r2SCAN-D4//ωB97X-D3(BJ) predicts that the gas-phase dissociative ionization e⁻ + Cu(acac)(PMe3) → Cu(acac) + PMe3⁺ + 2 e⁻ (acac: acetylacetonato) (remark: not checked against measurements) has a 0 K thermochemical threshold energy of 9.62 eV.
CCSD(T)//ωB97X-D3(BJ) predicts that the gas-phase dissociative ionization e⁻ + IrH(chd) → Ir(chd) + H⁺ + 2 e⁻ (chd: 1,3-cyclohexadiene) (remark: not checked against measurements; some of this molecule's thresholds have a large triples correction) has a 0 K thermochemical threshold energy of 17.36 eV.
ωB97M-V//ωB97X-D3(BJ) predicts that the gas-phase ion-pair formation e⁻ + NiMe2(cod) → NiMe2⁻ + cod⁺ + e⁻ (cod: 1,5-cyclooctadiene) (remark: not checked against measurements) has a 0 K thermochemical threshold energy of 8.34 eV.
r2SCAN-D4//ωB97X-D3(BJ) predicts that the gas-phase dissociative electron attachment e⁻ + ScCp2H → ScCpH⁻ + Cp (remark: not checked against measurements; a ground state's spin is unsure) has a 0 K thermochemical threshold energy of 3.82 eV.
PBE0-D3(BJ)//ωB97X-D3(BJ) gives the gas-phase ion-pair formation e⁻ + Y(NMe2)2(OH) → Y(NMe2)2⁺ + OH⁻ + e⁻ (remark: not checked against measurements) a 0 K thermochemical threshold energy of 8.77 eV.
CCSD(T)//ωB97X-D3(BJ) gives the gas-phase dissociative electron attachment e⁻ + C2F5CH2OH → CF3CF2CHOH + H⁻ (parent molecule: 2,2,3,3,3-pentafluoro-1-propanol) (remark: not checked against measurements) a 0 K thermochemical threshold energy of 3.34 eV.
B2GP-PLYP-D3(BJ)//ωB97X-D3(BJ) gives the gas-phase dissociative electron attachment e⁻ + ZrCl3(hmds) → ZrCl3⁻ + hmds (hmds: bis(trimethylsilyl)amido) (remark: not checked against measurements; a ground state's spin is unsure; spin-contaminated) a 0 K thermochemical threshold energy of 3.64 eV.
B2GP-PLYP-D3(BJ)//ωB97X-D3(BJ) predicts that the gas-phase dissociative ionization e⁻ + Zr(OMe)3(OSiMe3) → Zr(OMe)3 + OSiMe3⁺ (rearranged) + 2 e⁻ (remark: not checked against measurements) has a 0 K thermochemical threshold energy of 11.72 eV.
ωB97M-V//ωB97X-D3(BJ) gives the gas-phase dissociative electron attachment e⁻ + SeH(NEt2) → SeH⁻ + NEt2 (remark: not checked against measurements) a 0 K thermochemical threshold energy of -0.13 eV.
r2SCAN-D4//ωB97X-D3(BJ) gives the gas-phase dissociative ionization e⁻ + Mg(OH)(hfac) → Mg(OH)⁺ + hfac + 2 e⁻ (hfac: hexafluoroacetylacetonato) (remark: not checked against measurements) a 0 K thermochemical threshold energy of 12.75 eV.
CCSD(T)//ωB97X-D3(BJ) predicts that the gas-phase ion-pair formation e⁻ + Mg(NMe2)2 → Mg(NMe2)⁻ + NMe2⁺ (rearranged) + e⁻ (remark: not checked against measurements) has a 0 K thermochemical threshold energy of 7.48 eV.
CCSD(T)//ωB97X-D3(BJ) predicts that the gas-phase dissociative ionization e⁻ + CuCl(PMe3) → Cu(PMe3) + Cl⁺ + 2 e⁻ (remark: not checked against measurements) has a 0 K thermochemical threshold energy of 18.15 eV.
B2GP-PLYP-D3(BJ)//ωB97X-D3(BJ) gives the gas-phase ion-pair formation e⁻ + Sb(NMe2)3 → Sb(NMe2)2⁻ + NMe2⁺ (rearranged) + e⁻ (remark: not checked against measurements) a 0 K thermochemical threshold energy of 7.05 eV.
r2SCAN-D4//ωB97X-D3(BJ) gives the gas-phase dissociative electron attachment e⁻ + Sc(NMe2)2(OH) → Sc(NMe2)(OH)⁻ + NMe2 (remark: not checked against measurements) a 0 K thermochemical threshold energy of 3.02 eV.
PBE0-D3(BJ)//ωB97X-D3(BJ) predicts that the gas-phase dissociative ionization e⁻ + Cr(C2Me2)(CO)4 → Cr(C2Me2)(CO)3 + CO⁺ + 2 e⁻ (C2Me2: 2-butyne) (remark: not checked against measurements; a ground state's spin is unsure) has a 0 K thermochemical threshold energy of 15.89 eV.
B2GP-PLYP-D3(BJ)//ωB97X-D3(BJ) gives the gas-phase dissociative ionization e⁻ + Co(CO)2(NO)(thf) → Co(CO)2(thf)⁺ + NO + 2 e⁻ (thf: tetrahydrofuran) (remark: not checked against measurements) a 0 K thermochemical threshold energy of 7.19 eV.